crystal, symmetry, functional, result
Mn₂P (dimanganese phosphide), I4/mcm, DFT (r2SCAN), N(E) within ~0.2 eV of EF 1.056 states/eV per atom
ZnCdO₂, P4̄m2, r2SCAN+rVV10, atomic volume 13.7 Å^3/atom